Simulation summary

Task: estimate the r²SCAN result for Zr3SnO8 (I-42m).
Answer: polaronic electron mass 2.5 m_0 and h⁺ polaron eff. mass 6.3 m_0